Calculated properties

| crystal | symmetry | system | theory | result |
|---|---|---|---|---|
| B6 Nb1 V4 | No. 65 | - | DFT (r2SCAN) | ratio of the second-largest to the largest principal plasma energy 0.90; α_sol (flat surface) 42 %; visible light transmittance of a film 10 nm thick 23 %; quasi-static Q_LSPR (−ε1/ε2) at 633 nm 0.00; optical reflectance for 633 nm light 53 %; variation of reflectance R with polarisation at 633 nm 6 points |
| Sc2Hf2InGaN2 | P3m1 | - | DFT (r2SCAN) | calculated E_gap 0.00 eV |
| Mo1 O4 Zn1 | No. 12 | - | MPB, on r2SCAN with the gap of HSE06 | minimum center-to-center spacing of two waveguides at a wavelength of 450 nm 622 nm |
| Al2 As4 Si1 Zn1 | No. 121 | - | DFT (r2SCAN) | B0 76 GPa |
| KNaIn2O4 | R-3m | wavelength: 248, thickness: 2000, diameter: 50, bias: 3, gap: HSE06, bands: semilocal | AMSET (on r2SCAN's bands) | electron mobility (μe) in the PD 127.2 cm²/(V s); mobility μp of holes in the photodiode material 4.7 cm²/(V s) |
| La1 Mg3 S6 Sb5 Se6 | No. 8 | - | hybrid DFT (HSE06) | bandgap calculated with spin–orbit coupling (SOC) 2.04 eV |
| N1 Nb1 Tc1 | No. 129 | spin-orbit: if heavy | linear response in r2SCAN | λ 0.64 |
| Y3O2NS | P63mc | wavelength: 266, thickness: 1000, diameter: 30, bias: 2, gap: HSE06, bands: semilocal | HSE06, with r2SCAN's spin-orbit correction | calculated absorber energy bandgap (Eg) in the photodiode 3.33 eV |
| B4 In1 Mg3 | No. 187 | - | DFT (r2SCAN) | average volume per atom 12.6 Å3/atom |
| MgNb2Co3Sb3 | Imm2 | - | DFT (r2SCAN) | ρ 7.95 g cm⁻³; energy relative to competing phases -39 meV atom⁻¹; cohesive energy per atom 4.42 eV per atom |
| Sc3C4 | I4/m | - | a learned potential, harmonic, on a structure that the potential relaxed and DFT didn't | frequency of the softest zone-centre optic mode with a machine-learning interatomic potential (negative when imaginary) 121 1/cm; ω_max(Γ) (MLIP, no LO-TO splitting) 1677 1/cm; minimum phonon frequency over cell-doubling q-points with a machine-learned interatomic potential (negative values denote imaginary frequencies) -19 1/cm; largest imaginary phonon frequency from a machine-learning potential (given as negative, 0 if none) -19 1/cm; maximum phonon frequency (machine-learning potential) 1679 1/cm |
| Ga1 K2 Na6 Pd1 | No. 129 | - | DFT (r2SCAN) | spectral width of the hyperbolic region 0.00 eV; C* (CIE L*C*h) 4; color coordinate L* 92; a* (+ red, − green) 0.00; b* value 4; lowest of the three principal plasma energies 3.64 eV |
| hexagonal GeSb2Te4 (0001) surface | No. 166 | - | r2SCAN+rVV10 | E_surf 0.16 J/m² |
| Be1 K1 O9 P3 (001) surface | No. 19 | another cut | r2SCAN+rVV10 | E_surf 0.57 J/m² |
| B2 N1 Zr2 | No. 166 | - | DFT (PBEsol) | ρ 6.71 g cm⁻³; energy relative to competing phases 51 meV atom⁻¹; total density of states (TDOS) at EF 0.24 per eV per atom |
| Bi1 Cs1 Na1 (001) surface | No. 139 | - | DFT (r2SCAN) | E_surf 0.12 J/m² |